RPBE run on bismuth platinum selenide BiPtSe (P2₁3), (100)-oriented surface finished: RPBE adsorption energy of CO = -0.61 eV, RPBE adsorption energy of COOH = -0.41 eV, E_ads(CO) − E_ads(COOH) (RPBE) = -0.20 eV
r2SCAN+rVV10 run on L21 AlNi₂Sc finished: mean atomic volume = 13 Å^3/atom
the study of a defect (r2SCAN, against HSE06's band edges) run on SnHgCu₂Se₃S (Cm), Alᵢ center finished: defect formation energy at mid-gap under the most favorable growth conditions = 2.37 eV, interstitial E_f at EF = Eg/2 (elemental chemical potential) = -0.02 eV
r2SCAN run on VNi (P4/mmm), (100) surface, no spin finished: specific surface energy = 3.1 J/m2